Simulation summary

Within PBEsol, barium carbonate (BaCO₃) [Imm2] is found to have a formation energy per atom of -2.32 eV per atom. When BaCO3 (Pnma) is measured, the formation enthalpy is -2.521 eV/atom (298 K).
RbClF [I4/mmm] was studied in r2SCAN, where its formation energy per atom equals -2.01 eV per atom.